Q: What does r²SCAN + one-dimensional multiphonon theory with HSE06 coupling give for the Au_Hf defect in monoclinic hafnium dioxide (net magnetization 1 μB (q = -4), 0 μB (q = -5)) (remark: it has rearranged away from the named sites; one charge is never the lowest (negative U); an unsure charge correction; other routes probably dominate; the repulsion is overstated; such values missed their lab check badly, and real capture can be far faster)?
A: The σn (direct multiphonon, 300 K, q = -4) is 9.6e-23 cm².